revTPSS gives ordered Ge<sub>0.8</sub>Si<sub>0.2</sub>C (space group #8) (+1.5% [010] uniaxial strain) (remark: doubtful) a near-Fermi-level density of states (DOS, window half-width ≈ 0.2 eV) of 0.096 states/eV per atom.